{"compound": "aqueous reaction with reactants Br2 and Ga(OH)2(AsH2)(H2O) and products AsH2Br and GaBr(OH)2(H2O)", "system": "1 M undissociated species in pure water, implicit solvent only", "method": "ωB97M-V/SMD//B3LYP-D4", "remark": "checked against only a few measurements", "Gibbs free energy change for the reaction at 25 °C [kJ/mol]": -220.2, "Eel(products) − Eel(reactants) [kJ/mol]": -222.1}
{"compound": "the aqueous cleavage of the Zr-O bond of Zr(OH)3-OZr(OH)3 (a cluster model of ZrO2) by Cl⁻", "system": "3 further explicit waters, etchant at 1 mol/L, a path on which the metal first binds the new group", "method": "ωB97M-V/SMD//B3LYP-D4", "remark": "this method missed its lab check; the metal has fewer neighbors than in many solids, so may react far more easily than its film; the metal may hold too few waters; ωB97M-V's barriers on metals are below measured ones; forms with a further bridge, which can be much lower, were left out", "effective activation Gibbs energy at 25 °C (maximum rise above the lowest preceding minimum, reactants included) [kJ/mol]": 54.0, "log₁₀(k_TST/s⁻¹) per bond (25 °C, [etchant] = 1 M)": 3.3}
{"compound": "periodic bulk crystal of AgCl", "space_group": "Fm-3m", "system": "etch reaction AgCl(s) + NH3(g) → AgCl(NH3)(g)", "method": "rev-vdW-DF2//r2SCAN+rVV10", "remark": "only r2SCAN+rVV10 has a lab check's verdict", "net reaction energy per atom removed [eV]": 0.65}
{"compound": "gas-phase reaction PbI4 → PbI3 + I", "method": "a collision-limit estimate on PBE0-D3(BJ)", "remark": "not checked against measurements", "common logarithm of an upper bound on the high-pressure-limit rate constant in s⁻¹ at 200 °C": 1.7, "common logarithm of an upper bound on the high-pressure-limit rate constant in s⁻¹ at 300 °C": 4.5, "common logarithm of an upper bound on the high-pressure-limit rate constant in s⁻¹ at 400 °C": 6.5}
{"compound": "β-Ga2O3 (C2/m) with Cl on 1.11% of the O sites (6.3×10²⁰ cm⁻³)", "system": "periodic array of neutral dopants, site beside 3 Ga (1 of them tetrahedral), at the undoped r2SCAN lattice, no spin-orbit coupling", "method": "LAK on r2SCAN geometries", "remark": "the same calculation in HSE06 missed its lab check", "a-axis optical mass m*_opt (undoped host, rigid bands, same electron concentration) [m₀]": 0.400, "m_opt,b of the pristine host under rigid-band electron doping to the same carrier concentration [m₀]": 0.393, "electron optical effective mass perpendicular to both a and b from the rigid bands of the pristine host at equal carrier density [m₀]": 0.386}
{"compound": "NbF5 + SiH2Cl2 → Nb(SiHCl2)F4 + HF (silylation, gas phase)", "method": "PBE0-D3(BJ)//ωB97X-D3(BJ)", "remark": "not checked against measurements", "ΔHr(T = 298 K) [kJ/mol]": 147.0}
{"compound": "scission of surface-bound Al(CH3)Br into surface-bound AlBr and CH3 on the Al/Sc termination of Al3Sc(111)", "method": "rev-vdW-DF2", "remark": "this method missed its lab check", "Ea from the adsorbed reactant [eV]": 1.15}
{"compound": "Ta_6 on clean β-Mo2N(001)", "system": "not reacted with the substrate", "method": "r2SCAN+rVV10", "remark": "this method missed its lab check; a larger cell may hold a lower, longer shape; rests on an intact structure that is metastable against reacting with the surface; the slab's magnetism may be an artefact", "energy of the heaped or upright form less the flat-lying form [eV]": 0.45}
{"compound": "bilayer of H-WSTe (S-W-Te from the bottom) on WSe2 midway between AbA BcB and AbA CaC stacking", "system": "stacking sequence read from the bottom up, capital letters denote anions, lattice-matched by strain", "method": "DFT (LDA)", "remark": "not checked against measurements", "total energy minus that of the AbA BcB stacking sequence [meV per unit cell]": 25.65, "interlayer separation measured between the facing planes of atoms [Å]": 3.084, "electrostatic potential of the top vacuum region relative to the bottom one [mV]": 1305.4}
{"compound": "NiAl(110) (clean surface)", "system": "surface Al atom (bonded to 6 Ni and 2 Al, and to C and Al of the adsorbate; 0.3 Å above the adsorbate-free surface's top heavy atom) beside intact adsorbed AlMe3, coverage = 1.08/nm2", "method": "RPBE ΔSCF on r2SCAN+rVV10 geometries", "remark": "its lab check passed, but had no case like this; its calibration, in a metal, may not carry over", "binding energy of the Al 2p3/2 photoemission line (zero at the Fermi level, calibrated using one measured line) [eV]": 72.74}
{"compound": "amorphous Al2O3 with 7.2 OH per nm²", "system": "reaction [C2H5S]* + Mo(CO)6 → [C2H5S]Mo(CO)5* + CO at a full inhibitor layer of ethanethiol (bound by EtSH + OH* → C2H5S* + H2O; 4.5 per nm²), less one molecule per cell,, 1.11 nm² cell", "method": "rev-vdW-DF2//r2SCAN+rVV10", "remark": "not checked against measurements; one patch of a glass that a learned potential made; the slab has a lower form", "energy of the transition state with respect to the separated reactants [eV]": 0.76, "transition-state energy relative to the adsorbed state [eV]": 1.32, "ΔE, separated reactants → adsorbed products [eV]": 0.11, "E(separated products) − E(separated reactants) [eV]": 0.29}
{"compound": "reaction IrF6(g) + 3 H2O(g) → Ir(s) + 3/2 O2(g) + 6 HF(g)", "method": "ωB97M(2) with measured sublimation enthalpies", "remark": "the same calculation in ωB97M-V missed its lab check", "ΔrH(298 K) [eV]": 0.32}
{"compound": "fluorine-passivated Si(100)-2×1 surface with a single F on every dimer atom", "system": "C atom (in C2H5; bonded to 3 H and C) of reacted GaEt3 (split into C4H10FGa (with F from the slab, with no bond to the surface) and C2H5 (on Si)), coverage = 0.85/nm2", "method": "HSE06 ΔSCF on r2SCAN+rVV10 geometries", "remark": "its lab check passed, but had no case like this; other products may be lower", "C 1s binding energy (referenced to the vacuum level of the adsorbate-free surface, calibrated to one measured line) [eV]": 290.57}
{"compound": "the gas-phase dissociative electron attachment e⁻ + InBr3(NHMe2) → InBr2(NHMe2)⁻ + Br", "method": "B2GP-PLYP-D3(BJ)//ωB97X-D3(BJ)", "remark": "not checked against measurements", "thermochemical threshold at 0 K [eV]": 0.80}
{"compound": "amorphous In-Ga-Zn-O (In:Ga:Zn = 2:2:1)", "system": "Ga atom (bonded to 4 O; 3.63 Å from the defect) at interstitial H (charge +1; as a hydroxyl; nearest metals Zn at 2.4 Å, In at 2.6 Å, In at 2.7 Å, Zn at 2.8 Å and Ga at 2.9 Å)", "method": "HSE06 on r2SCAN geometries", "remark": "such values missed their lab check; a learned potential made the glass", "⁷¹Ga QCC (C_Q) [MHz]": -14.6}
{"compound": "polar orthorhombic (space group No. 29) ZrO2 with Sn on 6.25% of cation sites and uncompensated V_O on 3.12% of the O sublattice", "system": "σ = 0, single SQS configuration, Zr30Sn2O62", "method": "r2SCAN+rVV10", "remark": "not checked against measurements", "theoretical band gap Eg (counting any defect levels) [eV]": 2.75}
{"compound": "HBr adsorbed on the clean C54 TiSi2(001) surface", "system": "associative (non-dissociative) adsorption at 0.64 nm⁻²", "method": "rev-vdW-DF2", "remark": "the thin slab distorts; the surface is metastable, as it has a lower form; at best metastable, as a reacted form is lower in r2SCAN+rVV10", "closest bonding distance of adsorbate Br to surface Ti [Å]": 2.75}
{"compound": "bare Co(0001)", "system": "ordered monolayer of the phosphonic acid C12H27O3P (R-PO(OH)2 → RPO3H* + ½ H2, R = dodecyl)", "method": "rev-vdW-DF2", "remark": "not checked against measurements; a small difference, which magnifies errors", "grafting energy per additional molecule between grafting densities of 3.17 and 3.81 nm⁻² (negative = favourable) [eV]": -2.3, "grafting energy per additional molecule between grafting densities of 3.81 and 4.76 nm⁻² (negative = favourable) [eV]": -2.5}
{"compound": "adsorbed SiH3(NiPr2) on clean AlN(10-10)", "system": "associative (non-dissociative) adsorption at 1.08 nm⁻²", "method": "RPBE-D3//r2SCAN+rVV10", "remark": "not checked against measurements; at best metastable, as a reacted form is lower in r2SCAN+rVV10", "adsorption energy E_ads (negative = exothermic) [eV]": -1.46}
{"compound": "OZn", "system": "complex formed by an O vacancy and Na incorporated on the Zn sublattice, in the q = +1 charge state", "method": "DFT (r2SCAN)", "remark": "such values missed their lab check, which had only other elements", "initial-state Zn 2p BE shift vs. the perfect crystal (avg. of 2 atoms, 2.9 Å from defect center) [eV]": 1.69, "Zn 2p binding energy shift relative to defect-free bulk in the initial-state approximation (single atom 3.0 Å from the defect centre) [eV]": 1.43, "Zn 2p binding energy shift relative to defect-free bulk in the initial-state approximation (single atom 3.1 Å from the defect centre) [eV]": 0.29, "initial-state Zn 2p BE shift vs. the perfect crystal (avg. of 2 atoms, 3.4 Å from defect center) [eV]": 0.13}
{"compound": "gaseous Al(OEt)3⁺", "system": "doublet, cation of: triethoxoaluminium", "method": "ωB97X-D3(BJ)", "shortest center-to-ligand Al-O distance [Å]": 1.627, "longest Al–O distance from the central atom to a ligand [Å]": 1.853, "narrowest O–Al–O angle [°]": 105, "∠(O–Al–O)_max [°]": 144}
{"compound": "amorphous Y2Si2O7 network", "system": "reaction Si-O + H2O → Si-OH + H-O of one molecule with one Si-O bond, attack at Si with 4 O nearest neighbors, breaking a typical 1.66 Å bond to O, which has 1 Si and 2 Y neighbors and bond angles of 99° and 126° with that bond", "method": "PBE0-D3(BJ) on r2SCAN+rVV10 geometries", "remark": "a learned potential made the glass", "theoretical supercell bandgap at the Γ point prior to insertion of the molecule [eV]": 6.63, "theoretical band gap Eg of the simulation cell (Γ point, pre-reactive complex) [eV]": 6.80, "theoretical Γ-point band gap of the product supercell [eV]": 6.76}
{"compound": "rocksalt-structured GaN with substitutional Yb at a cation fraction of 25%", "system": "σ = 0, single SQS configuration, Ga36Yb12N48", "method": "r2SCAN+rVV10", "average Bader charge per Ga atom [e]": 1.67, "average Bader charge per Yb atom [e]": 1.98, "average Bader charge per N atom [e]": -1.74}
{"compound": "gaseous RuF2⁺", "system": "quartet, cation of: ruthenium difluoride", "method": "r2SCAN-D4//ωB97X-D3(BJ)", "remark": "the doublet is spin-contaminated, so the true gap may differ much", "electronic energy of the S = 1/2 state relative to the S = 3/2 state [eV]": 0.50}